Computed values

1. CrPt$_2$Ni$_2$ [#12], on the lattice of WPt2Ni2: DFT-PBEsol (remark: without LO-TO splitting) highest zone-center phonon 215 cm-1
2. Ta$_2$VSiC$_4$ [#156]: MACE-MPA-0 (machine-learned potential) (remark: without LO-TO splitting) highest zone-center phonon 598 cm-1
3. silver aluminum ditelluride (AgAlTe$_2$) [#31], +0.8% biaxial strain in the (100) plane: DFT-PBEsol (remark: without LO-TO splitting) highest zone-center phonon 347 cm-1
4. Mn2CoGa [F-43m], +2.4% biaxial strain in the (111) plane: DFT (r2SCAN) (remark: without LO-TO splitting) highest zone-center phonon 285 cm-1